Computed values

DFT (r2SCAN) gives an O atom (bonded to 2 In and 1 Ga; 3.08 Å from the defect) at interstitial H (charge -1; as a hydroxyl; nearest metals Zn at 2.4 Å, Ga at 2.6 Å, In at 2.6 Å, In at 2.9 Å and Zn at 3.2 Å) in InGaZnO$_{4}$ (amorphous) (remark: such values missed their lab check; a learned potential made the glass; it may ionize in a larger cell; metals trap two of the electrons, and in HSE06 such forms are almost never as stable as charge +1; includes a lasting rearrangement of the glass) a nuclear quadrupole coupling constant C_Q of ¹⁷O of 3.58 MHz and a quadrupolar asymmetry parameter η$_{Q}$ of 0.63.

DFT (r2SCAN) gives a complex of a substitutional C impurity at the Si site and an interstitial H atom in beta-Si$_{3}$N$_{4}$ (net spin 1 μB at charge 0 and 0 μB at charge -1, in a metastable form at charge -1) (remark: one charge is never the lowest (negative U); it has rearranged away from the named sites; such values missed their lab check) an E(q = 0, R$_{eq}$ of q = -1) − E(q = 0, R$_{eq}$ of q = 0) of 1.97 eV, a Huang–Rhys factor on the q = 0 potential energy surface, starting from the q = -1 structure of 26, a 1D effective phonon energy ħΩ, charge 0, 0/-1 CCD of 71 meV, an E(q = -1, R$_{eq}$ of q = 0) − E(q = -1, R$_{eq}$ of q = -1) of 1.34 eV, a Huang–Rhys factor on the q = -1 potential energy surface, starting from the q = 0 structure of 28 and a 1D effective phonon energy ħΩ, charge -1, 0/-1 CCD of 44 meV.

transition-state theory on HSE06-D3(BJ)//r2SCAN+rVV10 gives MoOF4 adsorbed on a full inhibitor layer of (dimethylamino)trimethylsilane (bound by SiMe3(NMe2) + H* → SiC3H9* + C2H7N; 2.8 per nm²) on a-SiO$_{2}$ with an OH site density of 4.1 sites/nm² (1.45 nm² cell) (remark: not checked against measurements; one patch of a glass that a learned potential made; the slab has a lower form; with estimated vibrations) a base-10 logarithm of the rate constant for desorption of the intact molecule in s⁻¹ at 250 °C of 12.1 and a base-10 logarithm of the rate constant for desorption of the intact molecule in s⁻¹ at 400 °C of 13.0.

r2SCAN+rVV10 predicts that a C atom (bonded to 3 H and C) of intact adsorbed EtCOOH on OH-terminated m-HfO$_{2}$(-111) (terminal OH: 2.3 nm⁻², bridging OH: 2.3 nm⁻²) (coverage 0.76 per nm²) (remark: at best metastable, as a reacted form is lower) has a bonded C–H distance of 1.09 Å, a bond length d(C-C) of 1.53 Å and a height h above the top non-H atom of the adsorbate-free slab of 2.2 Å.

RPBE gives a single Co adatom on the Mo(110) surface alloy with 25 at.% In in the outermost layer (remark: the same calculation in r2SCAN+rVV10 missed its lab check on metal adatoms; the added element's arrangement is assumed) an adatom binding energy relative to the free atom (negative = bound) of -3.704 eV.

rev-vdW-DF2 gives substitutional F at a site 2.1 Å below the Ru(0001) surface (remark: this method missed its lab check on pure metals) a substitution energy of F for Ru (F referenced to gas-phase HF minus ½ H$_{2}$, Ru to solid Ru) of 4.39 eV and an energy of segregation from the corresponding site 4.2 Å deep to this site (negative if favorable) of 0.03 eV.

r2SCAN+rVV10 predicts that a gain peak (mostly the umbrella of CH3 bonded to Si) in the infrared difference spectrum (after less before, reacting groups only, field normal to the surface, 20 cm-1 line width) of the step SiMe3(NMe2) → SiMe3* + NMe2* on p(2×2) asymmetric-dimer phase of bare Si(100) (1.2 nm² cell) (remark: the product may have lower forms) has a wave number (harmonic) of 1248 cm⁻¹.

optB88-vdW//rev-vdW-DF2 predicts that the reaction WH(Cp)* → WH* + (Cp)* on W(110) (remark: this method puts whole depositions too far uphill) has a surface reaction energy ΔE, each adsorbate in its own cell of 0.57 eV.

harmonic transition-state theory on r2SCAN+rVV10//rev-vdW-DF2 gives splitting of chemisorbed MoO$_{2}$Cl into adsorbed MoOCl and an oxygen adatom on Si-terminated Mo$_{5}$Si$_{3}$(110) (remark: the same calculation in rev-vdW-DF2 missed its lab check on barriers; the saddle has no imaginary mode on a rigid slab) a log10(k$_{1}$/s⁻¹), forward step, T = 200 °C of 8.9, a log10(k$_{1}$/s⁻¹), forward step, T = 300 °C of 9.8, a log10(k$_{1}$/s⁻¹), forward step, T = 400 °C of 10.4 and a log10 of the reverse rate coefficient in s⁻¹ per surface site at 300 °C, for unit coverages of the reacting species of 6.2.

LC-ωPBE-D3(BJ)/SMD//B3LYP-D4 gives the aqueous cleavage of the P-O bond of PH(O)(OCH2CH3)-OCH2CH3 by acid hydrolysis with H3O⁺ (3 further explicit waters, etchant at 1 mol/L, associative path) (remark: this method missed its lab check; a lower path may exist; probably too high, as the hydronium must stay beside the bond) an overall free-energy barrier ΔG‡ (25 °C, largest climb from the reactants or any earlier minimum) of 125.6 kJ mol⁻¹ and a log10 of the reaction rate per bond in 1/s from the Eyring equation at 25 °C with 1 M etchant of -9.2.